{"formula": "Zr2CoSi2", "sg": "C2/m", "xc": "PET-OMat-S (machine-learned potential)", "lowest optical phonon at the zone centre (negative if imaginary) [cm⁻¹]": 126.3}
{"formula": "LaRhH6", "sg": "R-3m", "xc": "RPA@r2SCAN", "energy of formation [eV per atom]": -0.4}
{"formula": "TaSiP", "sg": "P4/nmm", "xc": "MACE-MPA-0 (machine-learned potential)", "lowest optical phonon at the zone centre (negative if imaginary) [cm⁻¹]": 88.38}
{"formula": "CaMg2Ag2", "sg": "I4/mmm", "xc": "PBEsol", "volume [Å³ per atom]": 23}
{"formula": "MgLaAgSiGe", "sg": "C2221", "xc": "PBEsol", "longitudinal speed of sound in a polycrystal [km/s]": 4.658, "transverse speed of sound in a polycrystal [km/s]": 2.531, "elastic Debye temperature [K]": 308.1}
{"formula": "CdO (cadmium(II) oxide)", "sg": "R3m", "case": "+2% uniaxial strain along [0001], other dimensions held", "xc": "B3LYP+SOC", "calculated smallest direct gap [eV]": 1.329, "energy relative to the unstrained cell [meV/atom]": 2.868, "uniaxial stress, positive in tension [GPa]": 2.717, "measured": "CdO (Fm-3m): smallest direct gap = 2.26 eV (polycrystal, optical, degenerate n-type, annealed at 900 C, Burstein-shifted, photocurrent spectroscopy)"}
{"formula": "Al2TeSe", "sg": "C2", "xc": "HISS", "density of states within about 0.4 eV of the Fermi level [states/eV per atom]": 0.323, "energy of mixing from AlTe and AlSe in the Fm-3m structure [meV/atom]": 13.53}
{"formula": "Cd2YSbO6", "sg": "R3", "xc": "QSGW", "calculated smallest direct gap [eV]": 4.564}
{"formula": "AlBN2", "sg": "Pmn21", "case": "at 12 GPa", "xc": "DD-RSH-CAM", "calculated band gap [eV]": 6.5}
{"formula": "kesterite Cu2ZnGeTe4", "case": "-1% uniaxial strain along [100]", "xc": "SevenNet-l3i5 (machine-learned potential)", "volume [Å³ per atom]": 28}
{"formula": "ordered GeS0.2Se0.6Te0.2", "sg": "R3m", "xc": "PBEsol", "remark": "doubtful: it relaxed to a cell whose proportions differ from the given one's by over 8%", "volume [Å³ per atom]": 22}
{"formula": "HfTi3C4", "sg": "Cmmm", "case": "on the lattice of NbTi3C4", "xc": "PBEsol", "resistivity at 300 K [μΩ cm]": 13}
{"formula": "ordered Cs0.5KRb0.5AuP", "sg": "Pm", "case": "+1% biaxial strain in the (001) plane", "xc": "PBEsol", "remark": "without LO-TO splitting", "top optical phonon [cm⁻¹]": 311}
{"formula": "Rb2NbCl3F", "sg": "Immm", "xc": "PBEsol", "elastic Debye temperature [K]": 222.8}
{"formula": "ordered W0.25Mo0.75C", "sg": "P-6m2", "xc": "PBEsol", "energy of formation [eV per atom]": -0.2}
{"formula": "SrAu2InSn", "sg": "Imm2", "xc": "r2SCAN", "energy of formation [eV per atom]": -0.5}
{"formula": "Ni3In2Se2", "sg": "R-3m", "case": "at 8 GPa", "xc": "PBEsol", "volume [Å³ per atom]": 15}
{"formula": "AgCuZnPbTe4", "sg": "I-4", "xc": "AM05", "density of states within about 0.2 eV of the Fermi level [states/eV per atom]": 0.340}
{"formula": "ordered In0.5Al0.5N", "sg": "R3m", "case": "+0.8% biaxial strain in the (10-10) plane", "xc": "evGW0@r2SCAN", "calculated smallest direct gap [eV]": 1.807, "measured": "In0.5Al0.5N (alloy, wurtzite, P63mc): optical gap = 2.56 eV (film, sputtered on sapphire, degenerate n-type 10^20-10^21 cm-3, Burstein-Moss shifted)"}
{"formula": "Ga2AsPSe6Te2", "sg": "P1", "xc": "PBEsol", "calculated smallest direct gap [eV]": 0.719}
{"formula": "W5Pt", "sg": "Cmmm", "xc": "BEEF-vdW", "volume [Å³ per atom]": 16}
{"formula": "Mg3BN3 (magnesium boron nitride)", "sg": "P4/mmm", "case": "at 8 GPa", "xc": "PBEsol", "lowest optical phonon at the zone centre (negative if imaginary) [cm⁻¹]": 142.7, "mean lattice thermal conductivity at 300 K [W/(m K)]": 26.02, "lattice thermal conductivity across the c axis at 300 K [W/(m K)]": 30.77, "lattice thermal conductivity along the c axis at 300 K [W/(m K)]": 16.51, "mean lattice thermal conductivity at 300 K with a single isotope of each element [W/(m K)]": 27.16}
{"formula": "MgSe2", "sg": "Pnnm", "xc": "PBEsol", "elastic Debye temperature [K]": 267.0}
{"formula": "W4SiC3", "sg": "Fmm2", "xc": "LDA", "density of states within about 0.4 eV of the Fermi level [states/eV per atom]": 0.262}
{"formula": "YLu3B4", "sg": "Cm", "xc": "r2SCAN+D3(BJ)", "energy of formation [eV per atom]": -0.5}
{"formula": "ScZr2Zn6", "sg": "P6/mmm", "xc": "PBEsol", "density of states within about 0.2 eV of the Fermi level [states/eV per atom]": 0.718, "shear modulus (Hill average) [GPa]": 65.89, "Young's modulus (Hill average) [GPa]": 163.8, "elastic constant C11 [GPa]": 217.7, "elastic constant C12 [GPa]": 53.21, "elastic constant C13 [GPa]": 73.31}
{"formula": "Na2ZnSnSeS3", "sg": "Cm", "xc": "r2SCAN", "remark": "without LO-TO splitting", "top optical phonon [cm⁻¹]": 336}
{"formula": "LiO8", "sg": "Cm", "case": "+4.5% shear strain between [010] and [100]", "xc": "PBEsol", "calculated band gap [eV]": 0.0}
{"formula": "TiMoS3Se", "sg": "Cm", "xc": "optB86b-vdW", "calculated band gap [eV]": 0.0}
{"formula": "VW2", "sg": "I4/mmm", "case": "+4.5% shear strain between [001] and [110]", "xc": "PBEsol", "lowest optical phonon at the zone centre (negative if imaginary) [cm⁻¹]": 164.7}
{"formula": "ordered Ge0.5Sn0.5TaC", "sg": "I-4m2", "xc": "PBEsol", "volume [Å³ per atom]": 17}
{"formula": "ordered Al2S2Te0.5Se0.5", "sg": "Cm", "case": "-3% biaxial strain in the (100) plane", "xc": "rVV10", "volume [Å³ per atom]": 23}